| Formula | Symmetry | Case | Theory | Remark | Result |
|---|---|---|---|---|---|
| Ta3TiO8 | I-42m, tetragonal | - | HSE | - | formation energy -2.70 eV/atom |
| K2BaMnV2O8 | P-3m1, trigonal | +2% biaxial strain parallel to (11-20), zero out-of-plane strain | MACE-MPA-0 (machine-learned potential) | - | strain energy 5.099 meV/atom; mean biaxial stress (tension positive) 2.457 GPa |
| TiPt2Al5 | I4/mmm, tetragonal | - | GGA-PBEsol | - | cell volume per atom 15.0 Å³/atom |
| Li6PO5Br | F-43m | - | GGA-PBEsol | - | bulk modulus B0 64 GPa |
| half-Heusler VCoGe | - | - | LDA | - | cell volume per atom 13.1 Å³/atom |
| SrCoSn2Ge | I4mm, tetragonal | - | GGA-PBEsol | - | bulk modulus B0 73 GPa |
| Mg4ZrAg5 | P4/mmm, tetragonal | (110)-plane biaxial strain: -1% | r²SCAN | - | strain perpendicular to the (110) plane 0.788 % |
| Ni2CuAl | P4/mmm, tetragonal | - | EAM (force field) | doubtful: it relaxed to a cell whose proportions differ from the given one's by over 8% | C44 48.59 GPa; Hill-averaged Poisson ratio 0.289; isotropic aggregate VP 3.932 km/s; polycrystalline shear wave velocity 2.143 km/s; elastic Debye temperature θD 306.9 K |
| CN2OS2 | P2_12_12_1, orthorhombic | - | rev-vdW-DF2 | - | unit-cell parameter a 4.171 Å; unit cell dimension b 9.312 Å; cell length c 10.65 Å; theoretical density 1.930 g/cm³; mean nearest-neighbour (NN) spacing 1.419 Å |
| Zr2PdSi2 | Immm, orthorhombic | at p = 3 GPa | GGA-PBEsol | - | cell volume per atom 16.4 Å³/atom |
| Cr3Ge | Fm-3m, cubic | (111)-plane biaxial strain: +1% | LDA | - | DOS near EF (about ±0.2 eV) 1.052 states/eV per atom; Fermi-surface average of vF 2.746 10⁵ m/s; largest atomic spin magnetic moment 0.000 μB; spin polarization ratio near the Fermi energy -71.78 % |
| VPt4Ge3 | I4/mmm, tetragonal | - | PET-OMat-S (machine-learned potential) | without LO-TO splitting | ω_max(Γ) 227 cm⁻¹ |
| Nb3BC3 | Imm2, orthorhombic | - | GGA-PBEsol | - | formation energy -0.24 eV/atom |
| InGa6P4Sb3 | Cm, monoclinic | +1.5% axial strain in the [010] direction | r²SCAN | - | cell volume per atom 24.5 Å³/atom |
| tellurium disulfide | P6_3/mmc, hexagonal | - | r2SCAN+D3(BJ) | - | theoretical density 4.326 g/cm³; mean nearest-neighbour (NN) spacing 2.715 Å; unit-cell parameter a 3.674 Å; cell length c 12.59 Å; minimum distance from Te to any other atom 2.715 Å |
| Mg2HgCdSe4 | P3, trigonal | - | PET-OMat-S+D3(BJ) (machine-learned potential) | - | polycrystalline shear wave velocity 1.678 km/s; elastic Debye temperature θD 186.6 K |
| SbNiO3 | Pnma, orthorhombic | - | GGA-PBEsol | not the ground state; doubtful | formation energy -1.05 eV/atom |
| Ba2ZrO2Se2 | I4/mmm | - | GGA-PBEsol | without LO-TO splitting | ω_max(Γ) 345 cm⁻¹ |
| Ti2Pt3S3Se7 | P3m1, trigonal | at p = 1 GPa | HSE06+D3(BJ) | - | computed bandgap energy 0.00 eV |
| Pb3SnSeSTe2 | Pm, monoclinic | ordered Pm structure with 20% unlike-atom pairs | vdW-DF3-opt1 | doubtful: it includes the strain energy of another functional's geometry | energy measured from that of the Pm ordering with an unlike-pair fraction of 40% -2.751 meV/atom |
| In3GeBi | P21/m | - | GGA-PBEsol | - | average distance from the Ge site to its 12 nearest neighbors 3.223 Å |
| Co3NiCu2 | Amm2, orthorhombic | - | EAM (force field) | - | lowest zone-centre optic mode frequency (negative when imaginary) 170.2 cm⁻¹ |
| Sc4AsS4 | I4/m, tetragonal | - | r²SCAN | - | computed bandgap energy 0.00 eV |
| Ti2Ag2ZnF14 | C2/m, monoclinic | - | SevenNet-l3i5 (machine-learned potential) | - | formation energy -2.52 eV/atom |